trigonal Cd3Hg3S2Se4 (P3m1, No. 156) by r²SCAN (remark: without LO-TO splitting) → highest phonon wavenumber at q = 0 (without LO–TO splitting) 277 1/cm
trigonal Ni2CuGa3 (P-3m1, No. 164), lattice fixed to that of Ni2CuAl3 by HSE06 (remark: without LO-TO splitting) → highest phonon wavenumber at q = 0 (without LO–TO splitting) 231 1/cm
orthorhombic K2Ag4BiAs (Pmm2, No. 25) by PET-MAD-S 1.6 (machine-learned potential) (remark: without LO-TO splitting) → highest phonon wavenumber at q = 0 (without LO–TO splitting) 163 1/cm
Cs3K2LiSb2 (R-3m) by r²SCAN (remark: without LO-TO splitting) → highest phonon wavenumber at q = 0 (without LO–TO splitting) 455 1/cm